AlOs (Pm-3m), $\mathrm{Br_{i}}$ migration, p(HBr) = p(H$_2$) = 1 bar, assuming a dilute solution and no compound formation | RPBE + harmonic transition-state theory on rescaled r2SCAN geometries and vibrations (remark: not checked against measurements; the small cell strains the interstitial, raising its energy; the small cell strains the saddle, raising its energy) | log10 permeability in atoms/(m·s) at 100 °C: -112.7 | log10 permeability in atoms/(m·s) at 400 °C: -55.0 | log10 permeability in atoms/(m·s) at 800 °C: -28.1
added Sn atom in a-TiB$_2$, initial guess: largest voids, structure relaxed, mean across sites | r2SCAN meta-GGA (remark: not checked against measurements; a learned potential made the glass; an estimate, as the glass settled further at some sites; the glass settled further at some sites) | E$_{sol}$ (ref. bulk Sn): 1.55 eV
SiO$_2$(101) (α-cristobalite, 4.9 single silanols/nm²), reaction O-WF5* + H2Se → O-WF4(SeH)* + HF (co-reactant's ligand exchange; following O-H* + WF6 → O-WF5* + HF; the grafted W is bonded to one O of the surface), 1.63 nm² supercell | transition-state theory on r2SCAN+rVV10 (remark: this method missed its lab check on barriers; a higher saddle may lie on the way; the products lie above the transition state) | base-10 log of the elementary-step rate constant, in s⁻¹, from the adsorbed initial state at 300 °C: 2.0 | base-10 log of the elementary-step rate constant, in s⁻¹, from the adsorbed initial state at 400 °C: 3.0
non-crystalline In–Ga–Zn oxide with [In]:[Ga]:[Zn] = 1:2:1, O atom (bonded to 2 In and 2 Zn; 2.66 Å from the defect) at an O vacancy with one H 3.9 Å away (charge -1; as H on metal; the missing O was bonded to 1 In and 2 Ga; the metals nearest to the vacant site are In at 1.4 Å, Ga at 1.7 Å, Zn at 2.2 Å, Ga at 2.8 Å and Zn at 3.6 Å) | LAK on r2SCAN geometries (remark: such values missed their lab check; a learned potential made the glass; metals trap two of the electrons, and in HSE06 such forms are almost never as stable as charge +1; the sign means little, as η is near 1) | ¹⁷O quadrupole coupling constant (C_Q): -2.19 MHz
B4 CaO with 2 Zn_Ca per 16 f.u., one quasi-random supercell, relaxed to zero stress, SG Pm | r2SCAN+rVV10 (remark: not checked against measurements; the wurtzite cell's phonons weren't tested) | shortest unit-cell edge: 3.879 Å | intermediate unit-cell length: 3.892 Å | largest of the lattice constants a, b and c: 4.756 Å | V$_f$.u.: 31.06 Å³ | maximum atomic displacement from ideal positions: 0.73 Å
the gas-phase reaction Ti(tBu)(OMe)3 → Ti(OMe)3 + tBu | a collision-limit estimate on CCSD(T)//PBE0-D3(BJ) (remark: not checked against measurements) | common logarithm of an upper bound on the high-pressure-limit rate constant in s⁻¹ at 200 °C: -3.4 | common logarithm of an upper bound on the high-pressure-limit rate constant in s⁻¹ at 300 °C: 0.8 | common logarithm of an upper bound on the high-pressure-limit rate constant in s⁻¹ at 400 °C: 3.8
the reaction Ti(N(CH3)2)3(Cp)* → Ti(N(CH3)2)2(Cp)* + N(CH3)2* on Si-terminated TiSi(210) (axes b < c < a) | harmonic transition-state theory on rev-vdW-DF2 (remark: this method missed its lab check on barriers) | log10(k$_f$/s⁻¹) at 200 °C: 4.9 | log10(k$_f$/s⁻¹) at 300 °C: 6.1 | log10(k$_f$/s⁻¹) at 400 °C: 7.0 | log10 of the reverse rate coefficient in s⁻¹ per surface site at 300 °C, for unit coverages of the reacting species: -3.9 | reactive sticking coefficient at 300 °C (log10): -3.3
amorphous In-Ga oxide (In:Ga = 1:1), In atom (bonded to 6 O; 3.65 Å from the defect) at an O vacancy with one H 2.1 Å away (charge -1; as H on metal; the missing O was bonded to 2 In and 1 Ga; the metals nearest to the vacant site are Ga at 1.6 Å, In at 2.0 Å, In at 2.2 Å, In at 3.7 Å and Ga at 3.7 Å) | r2SCAN meta-GGA (remark: not checked against measurements; a learned potential made the glass; it may ionize in a larger cell; metals trap two of the electrons, and in HSE06 such forms are almost never as stable as charge +1; without the cell's charged background, about 0.2 eV higher per unit of positive charge; with the core hole its sign may differ) | initial-state contribution to the In 1s binding energy shift from the average over In atoms in the defect-free film: 0.08 eV | initial-state contribution to the In 1s binding energy shift, referenced to the same atom with no defect present: -0.13 eV